{"formula": "K2LiMoO3F3", "sg": "R3", "xc": "HSE12", "theoretical band-gap energy [eV]": 6.1}
{"formula": "SrMnSb", "sg": "P4/nmm", "case": "at 4.5 GPa", "xc": "PBEsol", "magnetic moment [Bohr magnetons per atom]": 1.2}
{"formula": "TiAl3-type Pd3In", "sg": "I4/mmm", "case": "+2.4% shear strain between [100] and [001]", "xc": "PET-OMat-S (machine-learned potential)", "elastic strain energy [meV per atom]": 2.196, "shear stress [GPa]": 1.770}
{"formula": "Mg2PbSnSe4", "sg": "Pmm2", "xc": "HSE06", "theoretical minimum direct band gap [eV]": 1.520}
{"formula": "ScCu3P2", "sg": "P-3m1", "xc": "PBEsol", "B_0 [GPa]": 134}
{"formula": "InGaNSb", "sg": "P3m1", "case": "at 3 GPa", "xc": "MACE-MPA-0 (machine-learned potential)", "average volume per atom [A^3/atom]": 20}
{"formula": "SrNiHgGa2", "sg": "P4/mmm", "xc": "PBEsol", "average volume per atom [A^3/atom]": 21}
{"formula": "ScBiGa2O6", "sg": "P-3", "xc": "HSE06", "theoretical minimum direct band gap [eV]": 3.743}